Computed values

compound; space group; system; lab value; functional; remark; low-frequency dielectric constant
Li2LuYSe4; #10; in the Li2LaYSe4 lattice; -; PBEsol; -; 25
magnesium telluride; #136; at a pressure of 0.5 GPa; MgTe (β, wurtzite, P63mc) at ambient pressure: static permittivity = 6.1; LDA; -; 8
ScInNb2S8; #3; -; -; r2SCAN+D3(BJ)-ATM; doubtful; 65
KYRuH6; #216; -; -; N12; -; 18